First-principles data

DFT-r2SCAN run on 6H-rubidium magnesium fluoride finished: energy above hull = 0.0 meV/atom, cohesive energy = 4.56 eV/atom, density = 3.98 g/cm³
DFT-r2SCAN run on Sr₂GaCmO₅ (Fmmm) finished: energy above hull = 11 meV/atom, cohesive energy = 5.63 eV/atom, density = 7.45 g/cm³, net moment = 0.00 μB per formula unit, formation energy with spin-orbit coupling = -2.912 eV/atom